compound; space group; system; functional; remark; work function Φ [eV]
(100) CuPd7As2 surface; I4/mmm, tetragonal; 5.9 Å slab; DFT (PBEsol); -; 4.74
(11-20) Ni2TaP2 surface; P-3m1, trigonal; 14.6 Å slab; TM; -; 4.77
(001) GaIrGe2 surface; Cmcm, orthorhombic; 11.7 Å slab; r2SCAN+SOC; -; 4.55
(110) AgAuScY surface; P4mm, tetragonal; 7.3 Å slab; hybrid DFT (HSE06); -; 3.30
(10-10) Cu2Ni7 surface; P-62m, hexagonal; 11.7 Å slab; hybrid DFT (HSE06); doubtful; 4.20
Ni2ZrGe2; P4/nmm; (100) surface, 7.6 Å film; DFT (PBEsol); -; 4.22
orthorhombic CoSe2; Pnnm; (010) surface, 11.4 Å film; DFT (LDA); -; 5.36
YSc2Te4; C2/m; (001) surface, 6.4 Å film; r2SCAN+SOC; -; 4.90
AlPd8; -; (001)-cut slab, roughly 8 Å in thickness, outermost Al sites occupied by In; DFT (PBEsol); -; 5.09
TaWS3Se; Cm; sheet, 1 layer; rMS-RPBEl; doubtful; 5.71
(110) Ir2TaZr surface; P4/mmm, tetragonal; 10.5 Å slab; DFT (r2SCAN); -; 4.15
La2CaTe3; -; (10-10)-cut slab, around 12 Å thick, {211} surface in the parent cubic setting; HISS; doubtful: this k-mesh is coarse for a metal; 3.29
(100) In2Ti5Sb surface; I4/mmm, tetragonal; 6.2 Å slab; HSE12s; -; 4.22
(010) Cr3V surface; Cmcm, orthorhombic; 8.0 Å slab; hybrid DFT (HSE06); -; 4.92
(101) Au2Sc3Mg surface; P4/mmm, tetragonal; 13.0 Å slab; optB88-vdW; -; 3.89
(110) BSi2As surface; I-42d, tetragonal; 7.2 Å slab; PBEsol+D3(BJ); -; 4.53
Al4CoIr5; -; (110)-cut slab, roughly 8 Å in thickness, outermost Co sites occupied by Ni; hybrid DFT (HSE06); doubtful; 5.02
(110) InCuCoNb surface; F-43m, cubic; 8.7 Å slab; DFT (r2SCAN); -; 4.46
(11-20) Au2Sb surface; P63/mmc, hexagonal; 10.4 Å slab; r2SCAN+SOC; -; 4.77
Cu2Ca3O4Br2; I4/mmm, tetragonal; nanosheet, layer count 2; HSE12s; -; 5.85
(010) AlGa2Sr2 surface; C2/m, monoclinic; 9.2 Å slab; DFT (PBEsol); -; 3.19
(100) Ag2BaBSe4 surface; I-42m, tetragonal; 6.8 Å slab; DFT (r2SCAN); -; 5.23
(10-10) Mn6Ge2P surface; P-62m, hexagonal; 21.9 Å slab; r2SCAN+rVV10; -; 4.34
(100) AlCuLaSi2 surface; I-4m2, tetragonal; 8.1 Å slab; WC; -; 3.56
(11-20) NbHf2TiC4 surface; R3m, rhombohedral; 6.4 Å slab; DFT (PBEsol); -; 3.55
Hf2TaSe4Te2; C2/m; sheet, 2 layers; rVV10; -; 4.87
BaLa3; P4/mmm; (110) surface, 10.5 Å film; DFT (PBEsol); -; 2.64
TiHf2Se2Te4; -; nanosheet; DFT (r2SCAN); -; 5.08
(101) AlTa2 surface; I4/mcm, tetragonal; 5.9 Å slab; DFT (PBEsol); -; 4.28
CoMnSe2; P-4m2, tetragonal; nanosheet, layer count 4; DFT (LDA); doubtful; 4.64
(001) CoIr2Ge4 surface; C2/m, monoclinic; 11.1 Å slab; DFT (r2SCAN); -; 4.71
Ca2Pt2In; C2/c; (100) surface, 9.7 Å film; DFT (PBEsol); -; 3.29